Calculated properties

r2SCAN+rVV10 run on orthorhombic rubidium tungsten selenide (Rb₂WSe₄) [Pnma] finished: n-type DOS effective mass = 1.1 m₀, effective DOS N_c (T = 300 K) = 2.8e+19 cm⁻³, energy separation to the next conduction band = 0.16 eV, valence-band hole effective mass = 1.3 m₀, m_h* (DOS) = 1.7 m₀, hole effective density of states (Nv) at 300 K = 5.4e+19 cm⁻³
r²SCAN run on monoclinic indium osmium oxide (InOsO₄) [P2₁/c] finished: n-type DOS effective mass = 1.6 m₀, effective DOS N_c (T = 300 K) = 4.9e+19 cm⁻³, ΔE to next CB (same spin) = 0.66 eV, valence-band hole effective mass = 2.4 m₀, m_h* (DOS) = 5.1 m₀, hole effective density of states (Nv) at 300 K = 2.9e+20 cm⁻³
r²SCAN run on monoclinic Li₂(SH)(SeH) [Pm] finished: n-type DOS effective mass = 0.61 m₀, effective DOS N_c (T = 300 K) = 1.2e+19 cm⁻³, energy separation to the next conduction band = 0.35 eV, valence-band hole effective mass = 1.0 m₀, m_h* (DOS) = 1.2 m₀, hole effective density of states (Nv) at 300 K = 3.3e+19 cm⁻³
r2SCAN+rVV10 run on triclinic C₈H₂₃AgN₂O₅ [P-1] finished: n-type DOS effective mass = 3.4 m₀, effective DOS N_c (T = 300 K) = 1.6e+20 cm⁻³, energy separation to the next conduction band = 0.31 eV, valence-band hole effective mass = 16 m₀, m_h* (DOS) = 11 m₀, hole effective density of states (Nv) at 300 K = 8.6e+20 cm⁻³
r2SCAN+U run on orthorhombic calcium manganese oxide (CaMn₂O₄) [Fddd] finished: n-type DOS effective mass = 2.1 m₀, effective DOS N_c (T = 300 K) = 7.8e+19 cm⁻³, ΔE to next CB (same spin) = 0.13 eV, valence-band hole effective mass = 2.5 m₀, m_h* (DOS) = 2.8 m₀, hole effective density of states (Nv) at 300 K = 1.2e+20 cm⁻³
r²SCAN run on La2CuPtO6 [P21/m] finished: n-type DOS effective mass = 3.1 m₀, effective DOS N_c (T = 300 K) = 1.3e+20 cm⁻³, ΔE to next CB (same spin) = 0.00 eV, valence-band hole effective mass = 1.9 m₀, m_h* (DOS) = 3.2 m₀, hole effective density of states (Nv) at 300 K = 1.5e+20 cm⁻³
r2SCAN+rVV10 run on trigonal potassium thallium plutonium bromide (KTlPuBr₆) [P-31c] finished: n-type DOS effective mass = 9.8 m₀, effective DOS N_c (T = 300 K) = 7.8e+20 cm⁻³, ΔE to next CB (same spin) = 0.00 eV, energy offset to the CBM of the other spin channel = 1.17 eV, valence-band hole effective mass = 1.3 m₀, m_h* (DOS) = 0.95 m₀
r²SCAN run on trigonal potassium lithium tin fluoride (KLiSnF₆) [P-31c] finished: n-type DOS effective mass = 0.79 m₀, effective DOS N_c (T = 300 K) = 1.8e+19 cm⁻³, energy separation to the next conduction band = 0.43 eV, m_h* (DOS) = 41 m₀, hole effective density of states (Nv) at 300 K = 6.7e+21 cm⁻³, valence-band separation E_v1 − E_v2 = 0.00 eV
r²SCAN run on Bi2ScO4Cl [P4/mmm] finished: n-type DOS effective mass = 0.29 m₀, effective DOS N_c (T = 300 K) = 3.9e+18 cm⁻³, energy separation to the next conduction band = 2.04 eV, valence-band hole effective mass = 0.96 m₀, m_h* (DOS) = 1.8 m₀, hole effective density of states (Nv) at 300 K = 6.1e+19 cm⁻³
r2SCAN+rVV10 run on monoclinic lithium tin selenide (Li₂SnSe₃) [Cc] finished: n-type DOS effective mass = 0.37 m₀, effective DOS N_c (T = 300 K) = 5.7e+18 cm⁻³, energy separation to the next conduction band = 0.60 eV, valence-band hole effective mass = 0.99 m₀, m_h* (DOS) = 1.5 m₀, hole effective density of states (Nv) at 300 K = 4.4e+19 cm⁻³
r2SCAN+rVV10 run on orthorhombic potassium gadolinium zinc sulfide (KGdZnS₃) [Cmcm] finished: n-type DOS effective mass = 1.3 m₀, effective DOS N_c (T = 300 K) = 3.7e+19 cm⁻³, ΔE to next CB (same spin) = 0.05 eV, valence-band hole effective mass = 1.1 m₀, m_h* (DOS) = 2.0 m₀, hole effective density of states (Nv) at 300 K = 6.9e+19 cm⁻³
r2SCAN+U run on trigonal potassium manganese indium fluoride (KMnInF₆) [P-31c] finished: n-type DOS effective mass = 0.40 m₀, effective DOS N_c (T = 300 K) = 6.4e+18 cm⁻³, ΔE to next CB (same spin) = 0.63 eV, energy offset to the CBM of the other spin channel = 0.21 eV, m_h* (DOS) = 26 m₀, hole effective density of states (Nv) at 300 K = 3.4e+21 cm⁻³
r2SCAN+U+rVV10 run on FeTe3O7Cl [P21/c] finished: n-type DOS effective mass = 16 m₀, effective DOS N_c (T = 300 K) = 1.6e+21 cm⁻³, ΔE to next CB (same spin) = 0.00 eV, valence-band hole effective mass = 4.7 m₀, m_h* (DOS) = 5.9 m₀, hole effective density of states (Nv) at 300 K = 3.6e+20 cm⁻³
r²SCAN run on CsZnScF6 [Imma] finished: n-type DOS effective mass = 2.9 m₀, effective DOS N_c (T = 300 K) = 1.3e+20 cm⁻³, energy separation to the next conduction band = 0.00 eV, valence-band hole effective mass = 3.3 m₀, m_h* (DOS) = 5.5 m₀, hole effective density of states (Nv) at 300 K = 3.2e+20 cm⁻³
r2SCAN+rVV10 run on RbPaOCl4 [C2/m] finished: n-type DOS effective mass = 23 m₀, effective DOS N_c (T = 300 K) = 2.7e+21 cm⁻³, energy separation to the next conduction band = 0.20 eV, valence-band hole effective mass = 1.9 m₀, m_h* (DOS) = 2.4 m₀, hole effective density of states (Nv) at 300 K = 9.1e+19 cm⁻³
r²SCAN run on orthorhombic lithium copper magnesium sulfide (LiCuMgS₂) [Pccm] finished: n-type DOS effective mass = 0.43 m₀, effective DOS N_c (T = 300 K) = 7.1e+18 cm⁻³, energy separation to the next conduction band = 0.10 eV, valence-band hole effective mass = 1.5 m₀, m_h* (DOS) = 2.6 m₀, hole effective density of states (Nv) at 300 K = 1e+20 cm⁻³